Simulation summary

Task: estimate the DFT (PBEsol) result for a neutral Ba vacancy (V_Ba) (next to 8 Ba, 4 Ge and 3 Si) in Ba2GeSi (No. 38) (28 atoms per supercell, pure elements as reference).
Answer: defect formation energy 2.14 eV

Q: What does PBE+D3(BJ) give for a (110)-oriented surface of NaLiO4 (No. 10) (7.6 Å thick layer)?
A: The computed energy gap is 0.00 eV.

Task: estimate the DFT (PBE) result for a neutral Mo vacancy in WMoS4 (P-6m2) (24-atom cell).
Answer: total magnetization of the cell 0.000 μ_B and largest local spin magnetic moment μ_spin 0.000 μ_B

Q: What does DFT (PBEsol) give for a neutral Se-on-Te antisite in Pb2SeTe (P-1) (32-atom cell)?
A: The mean radial displacement of the defect's first coordination shell (positive outward) is -0.103 Å and the max. displacement of host atoms is 0.133 Å.

Task: estimate the hybrid DFT (HSE06) result for substitutional Pb on the Ga site (Pb_Ga) in InGaAs2 (No. 156) (1/9 substitution).
Answer: total magnetization of the cell 1 μ_B and largest local spin magnetic moment μ_spin 0.044 μ_B

Q: What does DFT (PBEsol) give for Fe5CoNi4 (No. 10)?
A: The a is 4.313 Å, the lattice parameter b is 2.461 Å, the length of lattice vector c is 10.24 Å, the calculated density is 8.859 g/cm3, the nearest-neighbor distance averaged over all atoms is 2.461 Å and the lattice angle β of the conventional cell is 98.69 degrees.

Task: estimate the DFT (PBEsol) result for O substituting for N (site 2 of 2) in beta-Si3N4 (P63/m) (4.17% O).
Answer: a 7.660 Å, length of lattice vector c 2.927 Å, avg. dopant–NN distance (3 neighbors) 1.812 Å and relative change in mean atomic volume 0.608 %

Q: What does DFT (PBE) give for a (010)-oriented surface of PtNiSi2 (No. 26) (5.9 Å thick layer)?
A: The specific surface energy is 1.92 J/m2.

Task: estimate the HSE06@PBE result for the (11-20) surface of PbSnSeTe (R3m) (8.8 Å film).
Answer: EA 3.63 eV

Task: estimate the DFT (PBEsol) result for a (010)-oriented surface of Nb2AsP (No. 44) (5.1 Å thick layer).
Answer: specific surface energy 2.80 J/m2

Task: estimate the DFT (PBE) result for SnSiO4 (No. 113).
Answer: cell volume per atom 10.4 Å³/atom

Q: What does DFT (PBEsol) give for a neutral N vacancy (V_N) (site 1 of 6) in InGa3Al2N6 (No. 156) (cell size N_atoms = 36)?
A: The mean radial displacement of the defect's first coordination shell (positive outward) is -0.101 Å and the max. displacement of host atoms is 0.186 Å.

Q: What does DFT (r2SCAN) give for Fe3Ir4In (No. 47)?
A: The electronic DOS in a window of about ±0.4 eV centered on the Fermi energy is 0.509 states/eV per atom, the spin polarization ratio near the Fermi energy is -55.48 % and the largest local spin magnetic moment μ_spin is 3.397 μ_B.

Task: estimate the DFT (PBE) result for LiAg3 (No. 194).
Answer: density of states at the Fermi level 0.316 states/eV per atom

Task: estimate the BLYP result for FeTeS (P21/c) (remark: doubtful: it includes the strain energy of another functional's geometry).
Answer: ΔEf 0.14 eV atom⁻¹

Q: What does HSEsol give for InGaPAs (P3m1)?
A: The computed lowest direct bandgap is 0.585 eV.